r²SCAN with HSE06 band edges predicts that a Ti$_{Zr}$ center in ordered Hf$_{0.5}$Zr$_{0.5}$O$_2$ (space group Cmmm) (with the pure elements as reservoirs) (remark: not checked against measurements) has a formation energy with Fermi level in mid gap of 1.42 eV and a most stable charge with Fermi level in mid gap of 0.00 e.
DFT-r2SCAN gives wurtzite-structure GaN containing 16.7 at.% calcium and 8.33 at.% tantalum relative to total cations (stress-free, one quasi-random Ga36Ca8Ta4N48 cell) (remark: not checked against measurements) a lattice constant a of 3.309 Å and a lattice constant c of 5.293 Å.
r²SCAN ΔSCF predicts that the V$_{Zn}$–Hf$_{In}$ center in ZnGaInO$_4$ (space group P2/m) (Ga and Zn ordered in rows, charge -1, on the In site with 6 O at 2.17 to 2.23 Å, atom: Hf with 7 O at 1.99 to 2.43 Å, part of the defect) (remark: such values missed their lab check, which had only other elements; the frozen core may make Hf's shifts 10 to 20% too large) has a core-level Hf 4f binding-energy shift (relative to Hf on Ga's site at charge +1) of -0.58 eV, an initial-state part of the Hf 4f shift (relative to Hf on Ga's site at charge +1) of -0.51 eV and a final-state (screening) part of the Hf 4f shift (relative to Hf on Ga's site at charge +1) of -0.07 eV.
PBEsol on r²SCAN+rVV10 geometries predicts that a free-standing (101) film of 4 cation layers cut from anatase (I41/amd) TiO2 (2×1 cell, with 2 HCl taken up on each face per 39 Å² cell) (remark: not checked against measurements; these methods wrongly put other TiO2 phases below rutile) has an energy relative to the bulk rutile (P42/mnm) phase and free HCl at 0 K of -145.1 meV per cation and an energy of the crystal that it was cut from relative to the bulk rutile (P42/mnm) phase of -63.4 meV per cation.
CCSD(T)//ωB97X-D3(BJ) gives the IrCl⁻ + Cl dissociation channel of electron attachment to an isolated IrCl$_2$ molecule (remark: not checked against measurements; a ground state's spin is unsure) a thermochemical threshold energy at 0 K of 1.97 eV.
r²SCAN + harmonic transition-state theory gives O vacancy near the amorphous HfO$_2$/amorphous InGaZnO$_4$ interface (2.0 Å into the amorphous InGaZnO4 from interface 2, total charge +2, reaction: H in the O vacancy + H on a nearby anion → the vacancy + H2) (remark: one path at one site in one model; an end point may not be fully relaxed; a higher saddle may be missing; the path dips below its start; only H's modes are counted; no tunnelling; not checked against measurements) a kinetic isotope effect on the forward rate, hydrogen over deuterium (at 125 °C) of 1.7 and a kinetic isotope effect on the forward rate, hydrogen over deuterium (at 400 °C) of 1.4.
harmonic transition-state theory on RPBE//rev-vdW-DF2 predicts that the Langmuir–Hinshelwood reaction between Al(CH3CH(CH2)CH3)2* and RhCl3* yielding Al(CH3CH(CH2)CH3)2Cl* and RhCl2* on the Al/Rh-terminated RhAl(110) slab (remark: an adsorbate has partly split) has a log10 of the backward rate constant in s⁻¹ (300 °C, per site at unit coverages) of 2.6.
r²SCAN on HSE06 geometries gives the V$_{Zn}$–Cu$_{Zn}$ center in B4 ZnO (charge -1, spin 1, about Cs symmetry, nucleus: O with 1 Cu at 1.82 Å and 2 Zn at 1.94 Å, 1.82 Å from the atom with the most spin) a quadrupole coupling eQVzz/h of ¹⁷O of -3.28 MHz and a net spin on the atom (in its Voronoi cell) of 0.340 electrons.
r²SCAN-D4//ωB97X-D3(BJ) predicts that the gas-phase dissociative electron attachment e⁻ + SnMe2(tBu) → SnMe(tBu) + CH3⁻ (remark: not checked against measurements) has a thermochemical threshold energy at 0 K of 1.83 eV.
DFT-HSE06 gives 1T-PtTe$_2$ (r2SCAN structure) (remark: without dispersion, so weakly bound layers or chains may lie too far apart) a product ρλ of resistivity and mean free path (constant mean free path, along a) of 28.4 ×10⁻¹⁶ Ω m², a product ρλ of resistivity and mean free path (constant mean free path, along c) of 24.8 ×10⁻¹⁶ Ω m² and a product ρλ of resistivity and mean free path (constant mean free path, from the conductivity's mean over directions) of 27.1 ×10⁻¹⁶ Ω m².
DFT-r2SCAN predicts that an O atom (bonded to 3 In; 3.14 Å from the defect) at an O vacancy holding one H (charge -1; as H on metal; the missing O was bonded to 3 In and 1 Zn; nearest metals Ga at 1.6 Å, In at 1.7 Å, In at 2.4 Å, Zn at 3.0 Å and In at 3.6 Å) in amorphous In-Ga-Zn oxide (In:Ga:Zn = 2:1:1) (remark: not checked against measurements; a learned potential made the glass; metals trap two of the electrons, and in HSE06 such forms are almost never as stable as charge +1; without the cell's charged background, about 0.2 eV higher per unit of positive charge; with the core hole its sign may differ) has an initial-state O 1s binding-energy shift (relative to its element's mean in the defect-free film) of -0.41 eV and an initial-state O 1s binding-energy shift (relative to the same atom without the defect) of -0.08 eV.
DFT-HSE06 predicts that the N$_{i}$–N$_{i}$ center in m-HfO$_2$ (charge -1, spin 1/2, about Ci symmetry, nucleus: O with 3 Hf at 2.06 to 2.11 Å and 1 N at 2.34 Å, 2.34 Å from the atom with the most spin, mean of 2 alike) has an isotropic ¹⁷O hyperfine coupling a of -6.05 MHz, an axial ¹⁷O hyperfine coupling b (A∥ = a + 2b) of -3.76 MHz, a quadrupole coupling eQVzz/h of ¹⁷O of 2.29 MHz, a field-gradient asymmetry η of 0.75, a net spin on the atom (in its Voronoi cell) of 0.024 electrons and a net s spin on the atom (in its PAW sphere) of 0.001 electrons.